crystal  system  method  remark  nuclear stopping cross section at 198 eV [eV Å²]  nuclear stopping cross section at 594 eV [eV Å²]  nuclear stopping cross section at 1979 eV [eV Å²]  nuclear stopping cross section at 5937 eV [eV Å²]
an isolated pair of neutral Re and Os atoms  lowest electronic state found, classical scattering by the repulsive part of the potential, Re striking Os at rest, by laboratory energy  scalar-relativistic r2SCAN  not checked against measurements  502  1050  2150  3820